Calculated properties

OH/H2O-terminated GaN(0001) (3:1, one ligand on every top Ga) after OH-to-Cl exchange at 2.9 sites/nm², reaction OH(surface) + HCl(g) → Cl(surface) + H2O(g), 1.05 nm² surface cell
functional: RPBE//r2SCAN+rVV10
remark: not checked against measurements; the polar slab has an unscreened field; the starting surface has a lower form
average ΔE of reaction over the coverage range from zero to the present coverage: -0.40 eV
mean differential reaction energy over the coverage step from 1.0 per nm² to this coverage: -0.36 eV